Simulation summary

With optB88-vdW//rev-vdW-DF2, we obtain for the reaction Si(CH3)3(N(C(CH3)(NCH(CH3)2))(CH(CH3)2))* → Si(CH3)2(N(C(CH3)(NCH(CH3)2))(CH(CH3)2))* + CH3* on Co(0001) (remark: the same calculation in rev-vdW-DF2 missed its lab check) an activation barrier from the adsorbed reactant of 1.56 eV and an energy of the transition state relative to the gas-phase reactant of 0.36 eV.
Calculations on the reaction Ti(CH3)Cl3* → Ti(CH3)Cl2* + Cl* on Al-terminated γ-TiAl(110) precovered with 8.8 Cl per nm² (1.37 nm² cell) with rev-vdW-DF2 (remark: this method missed its lab check on clean surfaces' barriers; the surface itself rearranges; the layer rearranges into a lower form than its reference; an adsorbed state may be short-lived; counts from the reactant's rearranged layer; the top may be too high, as its layer is in a higher form than the reactant's; the search may have missed a lower arrangement of the layer; may include a further rebuilding of the surface; the layer is metastable; only an estimate, as no saddle converged) yield an activation barrier from the adsorbed reactant of 2.66 eV.
Calculations on the reaction BH3* → BH2* + H* on Mo(110) precovered with 10.7 O per nm² (1.12 nm² cell) with r2SCAN+rVV10//rev-vdW-DF2 (remark: the same calculation in rev-vdW-DF2 missed its lab check on clean surfaces' barriers; the layer rearranges into a higher form than its reference, and a lower one may exist; the layer has a lower arrangement that the search missed) yield an activation barrier from the adsorbed reactant of 0.15 eV.
Calculations on the surface step chd* → cyclo[CH2CHCHCHCHCH]* + H* on the Ru(0001) surface carrying 2.0 preadsorbed CH2CHCHCH2 per nm² (1.02 nm² cell, chd: 1,3-cyclohexadiene) with optB88-vdW//rev-vdW-DF2 (remark: the same calculation in rev-vdW-DF2 missed its lab check on clean surfaces' barriers; the barrier may be too high, as the path starts above the reactants' lowest state) yield an activation barrier from the adsorbed reactant of 0.40 eV and an energy of the transition state less that on the clean surface, both relative to the gas of 0.67 eV.
With RPBE//rev-vdW-DF2, we obtain for AlH(CH3)2* → Al(CH3)2* + H* on Al/Ir-terminated IrAl(110) with 7.8 preadsorbed CH3 per nm² (1.02 nm² cell) (remark: an adsorbed state may be short-lived; the surface itself rearranges; the layer rearranges into a higher form than its reference, and a lower one may exist; the reactant is unbound in this method, so this means little) an activation barrier from the adsorbed reactant of 1.77 eV.
Calculations on Rh(acac)(CO)2* → Rh(CH3C(O)CHC(CH2)O)(CO)2* + H* on Rh(211) with 11.2 preadsorbed B atoms per nm² (1.78 nm² cell, acac: acetylacetonate) with RPBE//rev-vdW-DF2 (remark: the surface itself rearranges) yield an activation barrier from the adsorbed reactant of 0.89 eV.
Calculations on Ir(CH2CHCH2)(ads) → Ir(CH2CCH2)(ads) + H(ads) on Ir(111) at a N precoverage of 5.8 nm⁻² (1.03 nm² cell) with r2SCAN+rVV10//rev-vdW-DF2 (remark: the same calculation in rev-vdW-DF2 missed its lab check on clean surfaces' barriers; the barrier may be too low, as DFT didn't follow the whole path; DFT didn't follow the whole path) yield an activation barrier from the adsorbed reactant of 1.69 eV and a reverse activation barrier from the separately adsorbed products of 0.51 eV.
With r2SCAN+rVV10//rev-vdW-DF2, we obtain for AlHCl2* → AlCl2* + H* on Al/Cu-terminated η2-CuAl(001) (axes b < c < a) (remark: the same calculation in rev-vdW-DF2 missed its lab check) an activation barrier from the adsorbed reactant of 0.70 eV and an energy of the transition state relative to the gas-phase reactant of -1.53 eV.
With RPBE//rev-vdW-DF2, we obtain for the reaction SiH3N(CH3)2* → N(CH3)2* + SiH3* on Si-terminated CoSi2(111) precovered with 2.7 Me-amd per nm² (1.49 nm² cell, Me-amd: N,N'-dimethylacetamidinate) (remark: an adsorbed state may be short-lived; the layer has a lower arrangement that the search missed; the layer rearranges into a higher form than its reference, and a lower one may exist; only an estimate, as no saddle converged; the reactant is unbound in this method, so this means little) an activation barrier from the adsorbed reactant of 2.39 eV.
Calculations on the reaction Ni(dmap)2* → Ni(CH3N(CH3)CH2C(CH3)O)(dmap)* + H* on Al/Ni-terminated NiAl(110) precovered with 4.9 C2H5 per nm² (1.64 nm² cell, dmap: 1-dimethylamino-2-propoxide) with optB88-vdW//rev-vdW-DF2 (remark: the same calculation in rev-vdW-DF2 missed its lab check on clean surfaces' barriers; the barrier may be too high, as the path starts above the reactants' lowest state) yield an activation barrier from the adsorbed reactant of 1.17 eV and an energy of the transition state relative to the gas-phase reactant of 0.07 eV.
Calculations on SiH3N(CH3)2* → SiH2N(CH3)2* + H* over Si-terminated Mo3Si(110) in the presence of 3.7 PF3 per nm² (1.35 nm² cell) with r2SCAN+rVV10//rev-vdW-DF2 (remark: the same calculation in rev-vdW-DF2 missed its lab check on clean surfaces' barriers; the layer rearranges into a higher form than its reference, and a lower one may exist) yield an activation barrier from the adsorbed reactant of 0.15 eV, an energy of the transition state relative to the gas-phase reactant of -1.49 eV and an energy of the transition state less that on the clean surface, both relative to the gas of 0.81 eV.
With rev-vdW-DF2, we obtain for the surface reaction SiH4* → SiH3* + H* over PtSi(011), Si-terminated, axes b < a < c, with a preadsorbed F density of 5.7 per nm² (1.58 nm² cell) (remark: this method missed its lab check on clean surfaces' barriers; the surface itself rearranges; the layer rearranges into a lower form than its reference; it may split as it lands; the layer has a lower arrangement that the search missed; counts from the reactant's rearranged layer) an activation barrier from the adsorbed reactant of 0.49 eV.
Calculations on SiH3SiH(a) → SiH3(a) + SiH(a), Ti5Si3(0001), Si/Ti termination with rev-vdW-DF2 (remark: this method missed its lab check; the program warned about an electronic state; an earlier saddle may be higher) yield an activation barrier from the adsorbed reactant of 0.23 eV.
Calculations on the splitting of adsorbed SiCl3F into adsorbed SiCl3 and one fluorine adatom on the silicon-terminated (210) face of HfSi (axis lengths b < c < a) with optB88-vdW//rev-vdW-DF2 (remark: the same calculation in rev-vdW-DF2 missed its lab check; the path may rise further; only an estimate, as no saddle converged; further bonds break past the saddle) yield an activation barrier from the adsorbed reactant of 0.11 eV and an energy of the transition state relative to the gas-phase reactant of -0.59 eV.
With rev-vdW-DF2, we obtain for the surface reaction CHOH_ads → COH_ads + H_ads on tetragonal MoSi2(110) terminated by both Mo and Si atoms (remark: this method missed its lab check) an activation barrier from the adsorbed reactant of 0.32 eV.
Calculations on the decomposition of surface-bound SiF3CH3 to surface-bound CH3 and SiF3 on silicon-terminated Mo5Si3(110) with rev-vdW-DF2 (remark: this method missed its lab check) yield an activation barrier from the adsorbed reactant of 1.79 eV and an energy of the transition state relative to the gas-phase reactant of 1.48 eV.
Calculations on the reaction Ru(dmbd)(CO)* → Ru(dmbd)* + CO* on Al/Ru-terminated RuAl(110) (dmbd: 2,3-dimethylbutadiene) with optB88-vdW//rev-vdW-DF2 (remark: the same calculation in rev-vdW-DF2 missed its lab check) yield an activation barrier from the adsorbed reactant of 0.25 eV.
Calculations on the reaction CoCp(CO)2* → Co(cyclo[CCHCHCHCH])(CO)2* + H* on Co/Si-terminated CoSi(100) precovered with 2.6 N(CH3)2 per nm² (1.56 nm² cell) with r2SCAN+rVV10//rev-vdW-DF2 (remark: the same calculation in rev-vdW-DF2 missed its lab check on clean surfaces' barriers; the energy of spin polarization is rev-vdW-DF2's; an adsorbed state may be short-lived; the slab's lower magnetic state isn't used) yield an activation barrier from the adsorbed reactant of 0.09 eV.
Calculations on hydrogen transfer from CH2C* to the Sc/Si-terminated ScSi(010) surface (c < a < b axis convention) to give CHC* and H* with r2SCAN+rVV10//rev-vdW-DF2 (remark: the same calculation in rev-vdW-DF2 missed its lab check) yield an activation barrier from the adsorbed reactant of 0.98 eV.
With r2SCAN+rVV10//rev-vdW-DF2, we obtain for WCl6* → WCl5* + Cl* on tetragonal WSi2(112), Si-terminated, 4.8 CH3 nm⁻² precoverage (1.24 nm² cell) (remark: the same calculation in rev-vdW-DF2 missed its lab check on clean surfaces' barriers; includes a transfer of charge that depends on the cell, and is probably overstated; the barrier may be too high, as the path starts above the reactants' lowest state; the layer rearranges into a higher form than its reference, and a lower one may exist) an activation barrier from the adsorbed reactant of 0.64 eV.
Calculations on splitting of chemisorbed CHNH into adsorbed HCN and a hydrogen adatom on Al-terminated Ni2Al3(10-11) with RPBE//rev-vdW-DF2 yield an activation barrier from the adsorbed reactant of 1.86 eV.
With RPBE//rev-vdW-DF2, we obtain for AlH(CH3)2* → Al(CH3)2* + H* over Al-terminated Al3Ta(110) in the presence of 8.6 CH3O per nm² (1.4 nm² cell) (remark: the surface itself rearranges; the layer rearranges into a higher form than its reference, and a lower one may exist; an adsorbed state may be short-lived; the layer has a lower arrangement that the search missed; the barrier may be too low, as DFT didn't follow the whole path; the reactant is unbound in this method, so this means little) an activation barrier from the adsorbed reactant of 0.71 eV.
Calculations on the reaction Ni(NO)* → Ni* + NO* on Ni/Si-terminated NiSi(010) (axes b < a < c) with r2SCAN+rVV10//rev-vdW-DF2 (remark: the same calculation in rev-vdW-DF2 missed its lab check) yield an activation barrier from the adsorbed reactant of 0.58 eV.
Calculations on the reaction CH3NC(CH2)NCH2* → CH3NC(CH2)N* + CH2* on Al/Cu-terminated θ-CuAl2(101) with rev-vdW-DF2 (remark: this method missed its lab check) yield an activation barrier from the adsorbed reactant of 1.30 eV.
Calculations on the reaction Ti(N(CH3)2)2(NH3)(Cp)* → Ti(N(CH3)2)(NH3)(Cp)* + N(CH3)2* on N/Ti-terminated TiN(100) with rev-vdW-DF2 (remark: this method missed its lab check; the barrier may be too low, as DFT didn't follow the whole path) yield an activation barrier from the adsorbed reactant of 0.54 eV.
With optB88-vdW//rev-vdW-DF2, we obtain for the reaction SiCl2F2* → SiCl2F* + F* on Ru/Si-terminated CsCl-type RuSi(110) precovered with 12.3 F per nm² (0.97 nm² cell) (remark: the same calculation in rev-vdW-DF2 missed its lab check on clean surfaces' barriers; the surface itself rearranges; the layer rearranges into a lower form than its reference; the layer has a lower arrangement that the search missed; counts from the reactant's rearranged layer; may include a further rebuilding of the surface; only an estimate, as no saddle converged) an activation barrier from the adsorbed reactant of 2.32 eV.
With optB88-vdW//rev-vdW-DF2, we obtain for the reaction TiCp2* → Ti(cyclo[CCHCHCHCH])(Cp)* + H* on Si-terminated C49-TiSi2(021) (axes a < c < b) (remark: the same calculation in rev-vdW-DF2 missed its lab check; the surface itself rearranges) an activation barrier from the adsorbed reactant of 0.30 eV.